First-principles data

α-cristobalite SiO₂(101) surface with 4.9 NH₂/nm², reaction N-H* + SiH(NMe2)3 → N-SiH(NMe2)2* + HNMe2 (first ligand exchange), computational cell spanning 1.63 nm^2 by r²SCAN+rVV10 (remark: the surface is metastable, as it has a lower form) => H-N distance at the transition state (a bond that the reaction forms) 1.14 Å, Si-N distance at the transition state (a bond that the reaction forms) 2.40 Å, N-H distance at the transition state (a bond that the reaction breaks) 1.51 Å, Si-N distance at the transition state (a bond that the reaction breaks) 1.87 Å, lower bound on the transition state's imaginary frequency 432 cm-1